Computed values

AsCl2F in No. 8, under 2 GPa pressure by HSE06+D3(BJ) => me* 0.74 mₑ
CdN2Ti in No. 156, in the unit cell of ZnTiN2 by r²SCAN+rVV10 (remark: doubtful) => me* 0.99 mₑ
AlGaO6W in No. 163 by DFT (LDA) (remark: doubtful) => me* 1.69 mₑ
C30H36Br2N2S4 in P-1 by TM => me* 2.13 mₑ
M-type LuO4Ta, under biaxial strain of -0.5% in the (001) plane by DFT-PBEsol => me* 1.50 mₑ
Ca4Hf3O10 in No. 139, in the unit cell of Sr4Hf3O10 by mBJ => me* 0.74 mₑ
O3PbS in No. 11 by DFT-r2SCAN => me* 0.69 mₑ
LiNaNb2Te4 in No. 164 by DFT-r2SCAN => me* 0.53 mₑ
C6Si5Sn in No. 146 by DFT-PBEsol => me* 0.38 mₑ
AlAs4Ga6P3 in No. 44 by DFT-r2SCAN => me* 0.17 mₑ
CO2 in Cmce, at 1 GPa by r²SCAN+rVV10 => me* 0.72 mₑ
C10H14O4Pt in No. 2, under biaxial strain of -1.6% in the (001) plane by rVV10 => me* 2.47 mₑ
AsF3Ge3O4 in No. 146 by DFT-PBEsol => me* 1.78 mₑ
RbLiCuAs in P21/m, +2% biaxial strain in the (001) plane by DFT-r2SCAN => me* 0.34 mₑ
Al3Ga3N7Sc in No. 8, uniaxial ε_[010] = -4.5%, ε⊥ = 0 by DFT-PBEsol (remark: doubtful) => me* 0.30 mₑ
Cu3La2O6Y in No. 12 by DFT-r2SCAN (remark: doubtful) => me* 0.75 mₑ
C4Cl6Ge2O4Ru in No. 14, under 4 GPa pressure by optPBE-vdW => me* 6.06 mₑ
C26H18Se2 in No. 2, under 2 GPa pressure by TASK (remark: doubtful) => me* 7.73 mₑ
C6H6N4O2 in No. 2 by rVV10 (remark: doubtful) => me* 2.76 mₑ
C4H8N2O3 in No. 4, under 3 GPa pressure by r²SCAN+D3(BJ) => me* 2.86 mₑ
CdMgTe2 in No. 160 by DFT-r2SCAN => me* 0.14 mₑ
Hf2S4Se6Sn3 in No. 156, under biaxial strain of -0.75% in the (0001) plane by r²SCAN+rVV10 => me* 0.49 mₑ
PbGeTeO6 in P-6c2 by mBEEF => me* 0.42 mₑ
Cd2HgMg2Te5 in No. 8, under biaxial strain of +1% in the (001) plane by DFT-PBEsol => me* 0.09 mₑ
In4Al3N7 in R3m, on the lattice of Sc4Al3N7 by DFT-HSE06 => me* 0.25 mₑ
O3SiZn in No. 62 by r²SCAN+D3(BJ) => me* 0.34 mₑ
Y5Ga3N8 in C222, on the lattice of Sc5Ga3N8 by DFT-PBEsol => me* 0.29 mₑ
CS2 in No. 64 by HSE06+D3 => me* 1.39 mₑ
BrCrSe in No. 12 by DFT-HSE06 => me* 0.61 mₑ
O6SeY2 in No. 121 by revTPSS => me* 0.70 mₑ
MgCd3SSe3 in P3m1 by DFT-r2SCAN => me* 0.15 mₑ
BaBiO6ScSr in No. 146 by DFT-HSE06 => me* 0.58 mₑ